Calculated properties

Within r²SCAN + SOC, Cr3RhTe8 in R-3m is found to have an orbital moment of Cr with magnetisation in the [0.15 −0.15 1] direction of 0.004 μ_B, an orbital moment of Rh with magnetisation in the [0.15 −0.15 1] direction of 0.022 μ_B, an orbital moment of Cr with magnetisation in the [1 −1 −0.07] direction of 0.009 μ_B and an orbital moment of Rh with magnetisation in the [1 −1 −0.07] direction of -0.010 μ_B. Within r2SCAN, TaCuSi2 in P4/nmm is found to have an absorption cross section per unit volume of a small sphere in water from 400 to 700 nm of 8.9 μm²/μm³ and an absorption cross section per unit volume of a small sphere in water from 700 to 1350 nm of 3.1 μm²/μm³. Sr3GaIrO7 in Cm was studied in r2SCAN, where its magnetisation μ0M equals 0.15 T and its spin polarization P at the Fermi energy equals -95 %. Within r2SCAN, HfZr5Zn6 in Cmmm is found to have an elastic constant C44 of 79.7 GPa, an elastic constant C55 of 79.4 GPa and an elastic constant C66 of 29.2 GPa.